Computed values

AcSeF (space group P4/nmm) | HSE06 | total magnetic moment per atom: 0.0 μB/atom
MgYLa2O5Cl (space group P21/c) | r2SCAN+rVV10 | total magnetic moment per atom: 0.0 μB/atom
CsScO2 (space group P63/mmc) | HSE06 | total magnetic moment per atom: 0.0 μB/atom
Pd3Ni3Nb2 (space group P21/m) | r²SCAN | total magnetic moment per atom: 0.0 μB/atom
InMg2N (space group Pmmn) | r²SCAN | total magnetic moment per atom: 0.0 μB/atom
Zr8C3Se6 (space group P21/m) | r²SCAN | total magnetic moment per atom: 0.0 μB/atom
AlCuCaLi (space group F-43m) | PBEsol | total magnetic moment per atom: 0.0 μB/atom
Al2Ca3P4 (space group C2/c) | r²SCAN | total magnetic moment per atom: 0.0 μB/atom